DFT results

CsO (Immm), at p = 4 GPa
functional: revPBE
calculated band gap: 2.05 eV

LiBe2SiGe (P4/nmm)
functional: LDA
density of states within about 0.2 eV of the Fermi level: 0.202 states/eV per atom